DFT results

SrY3Si4 (#2) | r²SCAN+rVV10 | mean formation energy of a set of vacancies 1.69 eV
NaHf4Nb6Sn4C8 (#10) | r2SCAN | net magnetic moment μ 0.00 μB per atom
Na11Nb4O16 (C2/m) | r2SCAN | density ρ 3.75 g cm⁻³ | energy above the convex hull of competing phases 51 meV/atom | cohesive energy 5.05 eV per atom
Ta4PtC3 (10-12) (#194) | r2SCAN | surface energy per unit area 2.50 J m⁻²